[DFT (PBEsol)] a single Ta adatom on Ti(0001) under 3% of biaxial compression (remark: the clean slab's structure differs between functionals): distance to the nearest Ti atom (at its lowest site) = 2.53 Å, height above the clean surface's outermost atom (at its lowest site) = 1.42 Å, magnitude of its Hirshfeld spin moment (at its lowest site) = 0.76 μB